Calculated properties

At the binary-encounter-Bethe (BEB) theory on Hartree-Fock orbitals with an ωB97M-V threshold level, gaseous CoH (name: cobalt monohydride) (remark: not checked against measurements; Hartree-Fock's electronic state may differ from DFT's) shows a total EI cross section (10 eV) of 0.354 Å², a total EI cross section (12 eV) of 0.785 Å², a total EI cross section (15 eV) of 1.47 Å², a total EI cross section (20 eV) of 2.37 Å², a total EI cross section (30 eV) of 3.43 Å² and a total EI cross section (50 eV) of 4.04 Å². At the HSE06 on r²SCAN geometries level, an O atom (bonded to 2 In and 2 Ga; to 1 In, 2 Ga and 1 Zn without the defect; 2.62 Å from the defect) at interstitial H (charge -1; as H on metal; nearest metals Zn at 1.7 Å, Ga at 1.7 Å, Zn at 2.3 Å, Zn at 2.7 Å and Ga at 3.1 Å) in amorphous mixed oxide of indium, gallium and zinc in the atomic proportions 4:1:1 (remark: such values missed their lab check; a learned potential made the glass; usually not the lowest form at this charge) shows an oxygen-17 quadrupolar coupling C_Q of 3.15 MHz. At the PBEsol on rescaled r²SCAN geometries level, a free-standing 0.48 nm diameter [001] nanowire of orthorhombic dinickel silicide in Pnma (periodic Ni₈Si₄ cell of 12 atoms, current parallel to the wire, at 300 K) (remark: not checked against measurements; functionals differ widely on its moments; its moments gain little, and may vanish with more k-points) shows a ballistic conductance of 2.16 G₀, a Sharvin conductance per unit cross section G_Sh/A of 0.919 ×10¹⁵ S/m², a specific ballistic conductance (G/A) divided by its bulk value of 1.50 and a conductivity ratio σ/σ_bulk assuming equal, constant relaxation times of 1.24. According to r²SCAN ΔSCF on r²SCAN+rVV10 geometries, an F atom (bonded to W; one of 4 alike) of intact adsorbed WF6 on bare m-HfO₂(-111) surface (0.76 nm⁻² coverage) (remark: its lab check passed, but had no case like this; at best metastable, as a reacted form is lower) has a binding energy E_b of the fluorine 1s level with respect to the vacuum level of the surface without adsorbates (calibrated to one measured line) of 690.38 eV. According to ωB97M-V//PBE0-D3(BJ), the gas-phase reaction NbCl4(NHtBu) → NbCl4 + NHtBu (remark: not checked against measurements) has a ΔH_diss(298 K) of the bond of 247.4 kJ/mol, a reaction Gibbs energy, Δ_rG, at T = 298 K and p = 1 bar of 190 kJ/mol, a reaction Gibbs energy, Δ_rG, at T = 500 K and p = 1 bar of 149 kJ/mol and a reaction Gibbs energy, Δ_rG, at T = 700 K and p = 1 bar of 110 kJ/mol. At the rev-vdW-DF2 level, the reaction Sc(CH3NC(CH3)NCH2)(Me-amd)2* → Sc(Me-amd)2* + CH3NC(CH3)NCH2* on Sc/Si-terminated ScSi(010) (axes c < a < b) (Me-amd: N,N'-dimethylacetamidinate) shows a Sc-N bond length in the transition state (breaking bond) of 3.22 Å, a magnitude of the imaginary frequency at the transition state in the rigid-slab approximation of 63 cm^-1, a q_ads(TS), net Bader charge of -1.95 e and a ZPE correction to E_a,fwd of -0.08 eV. According to DD-PBE0, interstitial O in a non-crystalline In-Ga-Zn mixed oxide (In:Ga:Zn = 1:1:2 by moles of metal) (at a site where it rests at charge 0 as a peroxide ion, with O bonded to Ga at 2.14 Å, Zn at 2.16 Å, In at 2.22 Å, and O bonded to Ga at 1.91 Å, Zn at 2.10 Å, Zn at 2.11 Å, Fermi level at the conduction band minimum, against ½O2) (remark: a learned potential made the glass; not checked against measurements, and a related check on crystals missed; a single hole may be bound too weakly; one site in one model) has a charged-state formation energy (q = -1) of 0.33 eV. According to LC-ωPBE-D3(BJ)/SMD//B3LYP-D4, the Si(NH₂)-NH + HF₂⁻ reaction (aq, Si–N cleavage, corner site of the Si₄(NH)₆ cage model of silicon nitride, other corners bearing H) (with 3 extra explicit water molecules and 1 M etchant, via an associative route other than the lowest route identified) (remark: this method missed its lab check; ωB97M-V's Si-N barriers are far below those from measured etch rates) has an activation free energy at 25 °C (largest rise from the reactants or any earlier minimum) of 42.0 kJ/mol. At the detailed balance with unit sticking on rev-vdW-DF2 level, CHCCHCO on Co(0001) (remark: this method missed its lab check on binding energies) shows a desorption rate constant at 200 °C, log10(k/s⁻¹) of -22.0, a desorption rate constant at 300 °C, log10(k/s⁻¹) of -14.7 and a desorption rate constant at 400 °C, log10(k/s⁻¹) of -9.6. According to transition-state theory on rev-vdW-DF2//r²SCAN+rVV10 (no better than guessing on published processes), the initial uptake of tetrakis(tert-butoxo)hafnium after the inhibitor 3-hexyne (100 Pa; a full layer wherever it stays) on bare Cu(111) versus amorphous Si3N4 with 4.3 NH2 and 4.3 NH per nm² (precursor at 10 Pa) (remark: this method missed its lab check on sticking probabilities; first steps on ideal surfaces, not a film's selectivity; one patch of a glass that a learned potential made; the limits are for a further step that takes 1 s or no time; the slab has a lower form; this approach missed its lab check on selectivity; uptake on Cu(111) is rough) has a lower limit of log10 of the uptake-rate ratio Cu(111)/Si₃N₄ at 350 °C of -4.1 and an upper limit of log10(R_Cu(111)/R_Si₃N₄) for uptake at 350 °C of 0.2. At the r²SCAN+rVV10 level, the band of the Si-Ge stretch of GeH3 bonded to Si (mixed with the motion of the slab's own bonds; 2 modes per cell) at the reacting site after the step Ge2H6(g) → GeH3* + GeH3* (at the two atoms of one dimer (bare Si and bare Si)) on otherwise H-terminated Si(001)-2×1 (supercell cross-section 2.4 nm²) (remark: the product may have lower forms; less sure, as it couples to atoms that were held) shows a harmonic freq. (intensity-weighted avg.) of 414 cm^-1. According to ωB97X-D3(BJ), gaseous MgCl⁻ (singlet, anion of: magnesium monochloride) has a zero-point vibrational energy of 0.019 eV and a harm. freq. of 312 cm^-1.